Simulation summary

We ran r2SCAN+rVV10 on a surface Ni atom (bonded to 6 Al and 4 Ni, and to Mg of the adsorbate; 0.1 Å below the adsorbate-free surface's top heavy atom; one of 2 alike) beside adsorbed MgCp2 (with a ligand detached from its metal) on bare NiAl(110) (coverage 1.08 per nm²) (remark: partly dissociated, with a bond stretched by over 18%) and found that its d_min(Ni–Al) is 2.40 Å, its largest bonded Ni–Al distance is 2.50 Å, its min. Ni-Ni bond distance is 2.75 Å, its maximum bond distance r_max(Ni–Ni) is 2.92 Å and its Ni–Mg bond length to the adsorbate is 2.87 Å.